Computed values

* CrCo₄Rh₄ [Cm]: DFT (PBEsol) (remark: doubtful) average volume per atom 11.9 A^3/atom
* La₄Y₂O₉ [Cm], neutral La vacancy (V_La) (site 1 of 4), 30-atom cell: DFT (PBEsol) total spin moment ms of the cell 3 μ_B, maximum spin magnetic moment on a single atom 0.594 μ_B
* BaCaSi (010) [Pnma], 5.0 Å film: DFT (PBEsol) (remark: doubtful: the pseudopotential, basis or grid may have caused an error) ionization energy 0.45 eV
* Co₂WSi₂ (100) [I4/mmm], 3.5 Å film: HSE06 hybrid DFT theoretical E_gap 0.00 eV
* RuCoCu, thin (101̄0)-oriented layer, about 9 Å thick, with Ni for the outermost Cu: r2SCAN meta-GGA DOS near EF (about ±0.2 eV) 0.888 states/eV per atom, spin polarization near the Fermi level -26.55 %, maximum spin magnetic moment on a single atom 2.120 μ_B
* CrIr3 [Pmmn], (001) surface, 9.3 Å film: PBEsol+DMFT theoretical E_gap 0.00 eV
* VNiSi [P3m1], Ga substituting for Si (Ga_Si) (next to 4 Ni and 6 V), 1 in 12: DFT (PBEsol) DOS near EF (about ±0.4 eV) 0.738 states/eV per atom, spin polarization near the Fermi level -0.89 %, total spin moment ms of the cell 3.374 μ_B, maximum spin magnetic moment on a single atom 0.384 μ_B
* Zr2Ni2Au [P4/mbm]: HSE12s DOS near EF (about ±0.2 eV) 0.400 states/eV per atom
* AlB₇Sb₈ [Imm2]: DFT-LDA hole eff. mass (directional harmonic avg.) 0.251 m0
* cupric bromide [C2/m], two-dimensional crystal, 1 layer: rev-vdW-DF2 ⟨dNN⟩ 2.415 Å, distance between the outermost atomic planes 3.001 Å, unit-cell edge length a 3.436 Å, lattice parameter b 7.214 Å
* HfZrTa₂Si₂ (100) [I4mm], 7.6 Å film: HSE06 hybrid DFT electron work function 4.17 eV
* Bi₃SbTe₆ [P2₁/m], Sn substituting for Bi (Sn_Bi) (site 2 of 3), 1 in 12: r2SCAN+D3(BJ) (remark: doubtful: it includes the strain energy of another functional's geometry) substitutional energy 0.29 eV
* In₂SeS [P6̄m2]: HSE06 hybrid DFT theoretical max. energy gap near EF 1.290 eV, theoretical E_LUMO − E_HOMO 1.290 eV
* HfCoSi [Pnma], neutral Co interstitial, 24-atom cell: DFT (PBEsol) DOS near EF (about ±0.4 eV) 0.612 states/eV per atom
* Ti₃VMo₄Pd₄ [I4mm]: HSE06 hybrid DFT DOS near EF (about ±0.4 eV) 0.441 states/eV per atom, energy of mixing ΔE_mix (reference states: VMoPd and TiMoPd, both in space group P4/nmm) -6.287 meV atom⁻¹
* Ta₂WMo [Fm3̄m], neutral W on the Ta site (W_Ta), 32-atom cell: rMS-RPBEl DOS near EF (about ±0.4 eV) 0.690 states/eV per atom
* Ca2SnO4 [Imma], Pb substituting for Sn, 1 in 4: r2SCAN meta-GGA theoretical max. energy gap near EF 2.193 eV, theoretical E_LUMO − E_HOMO 2.193 eV; vs expt.: undoped Ca2SnO4 (Pbam): band gap = 5.05 eV
* Fr2KI3 [P-3m1]: SG4 B0 9 GPa
* MAX-phase Hf₂AlC (112̄0), 8.1 Å film: HSE06 hybrid DFT (remark: doubtful: it includes the strain energy of another functional's geometry) surface energy σ 2.50 J/m^2
* Hf5TiN5 [C2/m], neutral N vacancy (site 2 of 3), 33-atom cell: HSE12s DOS near EF (about ±0.4 eV) 0.334 states/eV per atom
* V₃Mo₅ [Im3̄m], neutral vanadium vacancy (Vac_V), 32-atom cell: r2SCAN+SOC DOS near EF (about ±0.4 eV) 0.732 states/eV per atom
* tantalum dioxide (110) [I4₁/a], 3.4 Å film: SG4 electron work function 5.22 eV
* wurtz-stannite Cu₂CdSiSe₄, Bi substituting for Cd (Bi_Cd), 1 in 4: DFT (PBEsol) total spin moment ms of the cell 0.926 μ_B, maximum spin magnetic moment on a single atom 0.248 μ_B
* Sn₄SSe₇ [Cm]: rVV10 theoretical E_gap 0.22 eV